DFT results

| formula | system | functional | remark | 29Si isotropic hyperfine interaction at the main spin-bearing atom, charge state 0 [MHz] |
|---|---|---|---|---|
| near-interfacial H_i defect in the SiO2-on-Si(001) structure (model #3) | z = 1.3 Å into a-SiO2 (z = 0 at interface 1), nearest bonded atoms 1 Si at q = +1 and 1 Si at q = -1 | HSE06 | one site in one model; its rebonding leaves an atom further out short of a bond; the H stays a proton, with its electrons on the stack's own atoms; this method missed its lab check | -202.5 |